Crystal & Symmetry & Case & Theory & Surface energy [J/m2] \\
\hline
ZrCoPt2 & I4/mmm, no. 139 & (100) surface plane, 5.8 Å thick film & DFT (r2SCAN) & 2.35 \\